DFT results

When TaK2I6 in Fm-3m, cubic is calculated with r2SCAN meta-GGA, the mean density of states in a window of roughly ±0.2 eV centred on EF is 0.940 states/eV per atom.